Simulation summary

HISS predicts that H_i near the a-ZrO2/a-Al2O3 interface (on the a-Al2O3 side, 0.3 Å from interface 2, bonds: 1 O at charge +1, 2 Zr at charge -1) (remark: one site in one model; its depth differs with its charge; the same calculation in HSE06 missed its lab check) has a +1/-1 trap level above the valence band edge of amorphous ZrO2 of 4.17 eV.